DFT results

- La$_3$Na$_3$S$_8$Sn (R$\bar{3}$m, No. 166): r²SCAN + SOC band gap E$_g$ including spin-orbit coupling (r2SCAN) 1.26 eV
- Ni(UO$_2$)$_2$(PO$_4$)$_2$·12H$_2$O (P$\bar{1}$, No. 2): r²SCAN+U+rVV10 elastic constant C$_{11}$ 81.5 GPa, elastic constant C$_{12}$ 2.8 GPa, elastic constant C$_{13}$ 18.5 GPa, elastic constant C$_{22}$ 82.9 GPa, elastic constant C$_{23}$ 15.3 GPa, elastic constant C$_{33}$ 57.4 GPa
- Nb$_{14}$TiZr (Cmmm, No. 65): DFT (r2SCAN) Nb–Nb nearest-neighbor distance 2.77 Å, closest Ti–Nb contact distance 2.89 Å, closest Zr–Nb contact distance 2.89 Å
- Ba2AgAu4Sb3 (P-4m2): r²SCAN+rVV10 calculated electronic band gap E$_g$ with SOC included 0.00 eV
- CaSe$_8$Ta$_4$ (R$\bar{3}$m, No. 166): hybrid DFT (HSE06) calculated VBM–CBM gap 0.00 eV
- CsKNpCl6 (P-31c): r²SCAN+rVV10 energy above the convex hull 57 meV atom⁻¹, cohesive energy per atom 3.91 eV atom⁻¹, density 3.38 g/cc, energy of formation including the spin-orbit interaction -2.293 eV atom⁻¹
- Fr$_2$I$_3$K (P$\bar{3}$m1, No. 164): r²SCAN + SOC band gap E$_g$ including spin-orbit coupling (r2SCAN) 3.86 eV
- C$_{10}$H$_{13}$N$_3$O$_3$ (P$\bar{1}$, No. 2): r²SCAN+rVV10 formation energy per atom -0.21 eV atom⁻¹
- Ni$_2$RhSb (P4/mmm, No. 123): DFT (r2SCAN) ρ × λ (worst axis) 23.3 ×10⁻¹⁶ Ω m²
- CsGeS$_4$Sc (P2$_1$/m, No. 11): r²SCAN+rVV10 electron effective mass along [010] 0.54 mₑ, m$_e$* at 3° from a 1.4 mₑ, conduction-band effective mass at 3° from the normal to the (001) plane 20 mₑ
- Fr$_3$H$_2$I (P$\bar{3}$m1, No. 164): r²SCAN+rVV10 average Bader volume per Fr atom 47.3 Å3, average Bader volume per H atom 21.1 Å3, average Bader volume per I atom 58.7 Å3
- F$_3$KMn (Imma, No. 74): r²SCAN+U V$_{zz}$ at the K nucleus -0.57 ×10²¹ V/m², quadrupole asymmetry parameter for potassium 0.32, magnitude of the K quadrupole coupling constant 0.834 MHz, highest K NQR frequency 0.424 MHz, V$_{zz}$ at the Mn nucleus 0.30 ×10²¹ V/m², quadrupole asymmetry parameter for manganese 0.42
- F$_{12}$Hg$_3$K$_4$Na (Im$\bar{3}$m, No. 229): DFT (r2SCAN) mean atomic volume 17.5 Å³/atom
- Ag$_2$F$_7$Rb$_2$ (P$\bar{1}$, No. 2): DFT (r2SCAN) calculated VBM–CBM gap 0.67 eV
- CsNaMnCl4 (P21/m): r²SCAN+U+rVV10 average Bader volume per Cs atom 38.0 Å3, average Bader volume per Na atom 10.0 Å3, average Bader volume per Mn atom 13.4 Å3, average Bader volume per Cl atom 35.3 Å3
- Ca$_3$Mg$_7$Pd$_4$ (C2/m, No. 12): DFT (r2SCAN) average Bader volume per Ca atom 15.3 Å3, average Bader volume per Mg atom 10.4 Å3, average Bader volume per Pd atom 46.9 Å3
- NiRh$_2$Zn$_4$ (I4/mmm, No. 139): DFT (r2SCAN) elastic constant C$_{11}$ 207 GPa, elastic constant C$_{12}$ 122 GPa, elastic constant C$_{13}$ 128 GPa, elastic constant C$_{33}$ 236 GPa, elastic constant C$_{44}$ 101 GPa, elastic constant C$_{66}$ 96.7 GPa
- Cr$_4$GeS$_8$ (F$\bar{4}$3m, No. 216): DFT (r2SCAN) bandgap pressure coefficient α$_P$ -1.5 meV/GPa, calculated V(dE_g/dV) 0.09 eV, volume dependence of the magnetic moment, ∂ln m/∂ln V 0.39, bulk modulus −V(∂P/∂V) 63.1 GPa
- PbZnSiO4 (Pna21): hybrid DFT (HSE06) calculated VBM–CBM gap 4.28 eV
- Al$_2$Pd$_8$Si (C2/m, No. 12): DFT (r2SCAN) calculated VBM–CBM gap 0.00 eV
- Ir$_2$TaTi$_5$ (P$\bar{4}$m2, No. 115): DFT (r2SCAN) average Bader volume per Ti atom 11.1 Å3, average Bader volume per Ta atom 17.2 Å3, average Bader volume per Ir atom 26.9 Å3
- F$_2$NbS$_2$ (P$\bar{1}$, No. 2): r²SCAN+rVV10 elastic constant C$_{24}$ 0.6 GPa, elastic constant C$_{25}$ -2.7 GPa, elastic constant C$_{26}$ 1.3 GPa, elastic constant C$_{34}$ -0.8 GPa, elastic constant C$_{35}$ 1.3 GPa, elastic constant C$_{36}$ 2.0 GPa
- La3O4At (P4/mmm): r²SCAN + SOC VB spin splitting 0.00 meV, coefficient α of the SOC-induced valence-band spin splitting 0.00 eV Å, spin splitting Δ$_{CB}$ 0.00 meV, linear spin-splitting coefficient of the conduction band 0.00 eV Å
- PtGa2Al (Cmcm): DFT (r2SCAN) average Bader charge of Pt -2.37 e, average Bader charge of Ga 0.31 e, average Bader charge of Al 1.76 e